[hybrid DFT (HSE06)] UPdCu4 (F-43m): theoretical width of the largest electronic gap close to E_F = 0.461 eV, theoretical highest occupied to lowest unoccupied eigenvalue gap = 0.461 eV